Calculated properties

3C-SiC in F-43m, interstitial F, charge -1, no free-carrier scattering, 1e20 defects/cm³
functional: HSE06 (partly with r2SCAN force constants) + T-matrix and Boltzmann transport
remark: the same calculation in r2SCAN missed its lab check on dopants that give free carriers; the defect's scattering is probably a little low; may not be converged in the phonon mesh
lattice thermal conductivity at 300 K (with only the defect's force-constant change, as if it had no mass): 384 W/(m K)